DFT results

Crystal & System & Method & Result \\
\hline
Ca-doped t-Hf0.5Zr0.5O2 (P42/nmc) with 3.12% cation substitution, 1.56% charge-compensating and 3.12% uncompensated O vacancies per O site & stress-free, one quasi-random Zr16Hf15CaO61 cell & r2SCAN+rVV10 & density 8.047 g/cm³; effective polar phonon frequency 138 cm-1 \\
Gd-doped wurtzite AlN with Gd on 16.7% of cation sites & (0001) film at 0% biaxial strain, one quasi-random Al40Gd8N48 cell & r2SCAN+rVV10 & density 4.521 g/cm³; effective polar phonon frequency (perpendicular to c) 589 cm-1; effective polar phonon frequency (along c) 519 cm-1 \\